Simulation summary

crystal, symmetry, theory, result, expt.
omeiite (OsAs2), -, r²SCAN, density 11.04 g/cm³; energy above competing phases -184 meV/atom; cohesive energy 4.90 eV/atom, density 11.21 g/cm³ (omeiite)
NaCaI3, R-3, r²SCAN, shear modulus 7 GPa; Young's modulus 18 GPa, -
Lu5Zr3Co16(101) surface, P-4m2, r²SCAN, surface energy 2.07 J/m2, -
YAgO2, R-3m, "r²SCANh, of the electrons alone, at long wavelengths", birefringence 0.058; refractive index 2.082, -